First-principles data

At the LAK on r2SCAN geometries level, an O atom (bonded to 1 In, 1 Ga and 2 Zn at 1.86 to 2.44 Å) in amorphous InGaZnO$_{4}$ quenched at 270 K/ps (quenched sample no. 7, free of defects) (remark: such values missed their lab check; a learned potential made the glass; the sign means little, as η is near 1) shows a quadrupole coupling C_Q of ¹⁷O of 2.64 MHz.

According to r2SCAN, an O atom (bonded to 2 In and 1 Ga at 1.86 to 2.27 Å) in amorphous 1:3:2 indium-gallium-zinc oxide (quenched sample no. 5, free of defects) (remark: such values missed their lab check; a learned potential made the glass) has a quadrupole coupling C_Q of ¹⁷O of 4.50 MHz and a field-gradient asymmetry η of 0.58.